At the r2SCAN level, an O atom (bonded to 1 In and 3 Zn; 2.55 Å from the defect) at an O vacancy (charge 0; the missing O was bonded to 1 In and 3 Zn; nearest metals In at 1.4 Å, Zn at 1.7 Å, Zn at 2.1 Å, Zn at 2.4 Å and Ga at 3.7 Å) in InGaZnO4 (amorphous, quench rate = 270 K/ps) (remark: such values missed their lab check; a learned potential made the glass) shows a ¹⁷O quadrupole coupling constant (C_Q) of 4.20 MHz and a η (EFG) of 0.39.